PBE+D3(BJ) gives WSe3 (P4/mbm) (biaxially strained by -1.5% in the (001) plane) a lattice constant a of 11.63 Å, a lattice constant c of 3.875 Å, a density of 5.334 g/cm³, a mean distance to the nearest neighbour of 2.310 Å, a shortest distance from Se to its first shell of neighbours of 2.267 Å and a longest distance from Se to its first shell of neighbours of 2.437 Å. PBE+D3(BJ) predicts that ZrPtS4 (P2/m) (-1% uniaxial strain parallel to [010]) has a hole mass (harmonic mean over directions) of 0.545 m_e, an energy relative to the unstrained cell of 0.960 meV/atom and a uniaxial stress, positive in tension of -1.514 GPa.